Computed values

* calcium palladium boride CaPd₃B in P4mm, +4.5% shear strain between [001] and [110]: DFT (r2SCAN) calculated VBM–CBM gap 0.0 eV
* cadmium mercury zinc selenide CdHg₂Zn₂Se₅ in I4̄m2, +2% biaxial strain in the (001) plane: vdW-DF-cx calculated VBM–CBM gap 0.2 eV
* Zr₂NbPd intermetallic in P4/mmm: hybrid DFT (HSE06) calculated VBM–CBM gap 0.0 eV
* barium lead lutetium oxide BaPbLu₄O₈ in Amm2, -1.5% biaxial strain in the (001) plane: DFT (PBEsol) calculated VBM–CBM gap 2.5 eV
* calcium iridium ruthenium germanide CaIrRuGe₂ in I4̄m2: HISS calculated VBM–CBM gap 0.0 eV
* GaAlS2Se in Cm: HISS calculated VBM–CBM gap 3.6 eV
* TaWMo₄ intermetallic in Cmmm, -3% biaxial strain in the (010) plane: PBEsol+DMFT calculated VBM–CBM gap 0.0 eV
* Al₃P₂As in Imm2, +0.5% biaxial strain in the (100) plane: DFT (PBEsol) calculated VBM–CBM gap 1.3 eV